Simulation summary

crystal, symmetry, method, incompressibility [GPa]
tantalum molybdenum nitride Ta₂MoN₃, P6̄2m, r2SCAN, 357
potassium lithium bromide K₃LiBr₄, R3̄c, r²SCAN+rVV10, 17